DFT results

Task: estimate the GGA-PBEsol result for Pd$_{2}$InAl (space group #123).
Answer: single-crystal elastic constant C33 188.3 GPa, single-crystal elastic constant C44 60.30 GPa, orientationally averaged unscreened plasma frequency 7.291 eV, unscreened plasma energy in the basal plane 7.593 eV, free-carrier plasma energy in the c direction 6.645 eV and (ρλ)_avg over directions 9.427 10⁻¹⁶ Ω m²

Task: estimate the HSE result for Ba$_{2}$Cd$_{3}$AuGe$_{4}$ (space group #21).
Answer: theoretical band gap 0.00 eV